Crystal & Case & Method & avg. NN distance r$_{NN}$ [Å] & Film thickness t from the outermost nuclear positions [Å] & Smallest interatomic separation [Å] \\
\hline
L12 LiAl$_{3}$ & (111) face, 16.3 Å slab & GGA-PBE & 2.813 & 14.23 & 2.789 \\